monoclinic SnGe2STe2 (Pm), neutral point defect H_i, 24-atom cell, μ_i = μ_i(pure element)
functional: r2SCAN
formation energy E_f: 1.23 eV

hexagonal ScTiPt (P-62m)
functional: rVV10+SOC
V/N: 18.9 Å3/atom

SrNiAl2 (R-3m), (11-20) surface, 12.5 Å film
functional: LDA
remark: doubtful: it includes the strain energy of another functional's geometry
surface energy σ: 1.24 J/m2

tetragonal InGa3P2Sb2 (P-4m2)
functional: r2SCAN+SOC
calculated widest DOS gap near the Fermi level E_F: 0.230 eV
calculated electronic gap between occupied and empty levels: 0.230 eV

tetragonal ZrNbTa2Ge2 (P4mm)
functional: MACE-MPA-0 (machine-learned potential)
V/N: 18.1 Å3/atom

tetragonal Pd12Sn3Bi (P4/mmm), neutral point defect Bi_Sn (site 1 of 2), 32-atom cell, μ_i = μ_i(pure element)
functional: PBEsol
formation energy E_f: 1.29 eV

La10ZnAgPb6 (P-31m)
functional: r2SCAN
calculated energy gap: 0.00 eV

Sr4IrO6 (R-3c), As substituting for O, 1 in 24
functional: r2SCAN
lattice parameter a: 9.691 Å
cell length c: 12.14 Å
average nearest-neighbor distance at the doped site: 1.956 Å
per-atom volume change ΔV/V_0: 2.457 %